DFT results

Calculations on La$_{7}$Ni$_{3}$ [P6$_{3}$mc] (+3% [11$\bar{2}$0]/[0001] shear strain) with DFT-PBEsol yield an average nearest-neighbour interatomic distance of 2.806 Å, a shortest La–X distance (X in the first shell) of 2.764 Å and a longest La bond length in the first coordination shell of 3.088 Å.

With optB86b-vdW, we obtain for In2PSb [R3m] a calculated band gap of 0.0 eV.

With DFT-PBE, we obtain for PbCd$_{4}$S$_{5}$ [I4/mmm] an electronic density of states near the Fermi level (within about 0.2 eV) of 0.079 states/eV per atom.

With DFT-PBE, we obtain for Mg4As2O9 [P-3c1] (-1.2% biaxial strain in the (0001) plane) an a-axis length of 5.007 Å, a c of 13.79 Å, a crystal density of 4.339 g/cm^3, an average nearest-neighbour interatomic distance of 1.892 Å, a shortest Mg–X distance (X in the first shell) of 2.015 Å and a longest Mg bond length in the first coordination shell of 2.213 Å.